Simulation summary

PBEsol gives Si: silicon with 1 C and 2 In added, and 2 Si removed, structure 07985b an energy relative to the starting structure of -0.24 eV.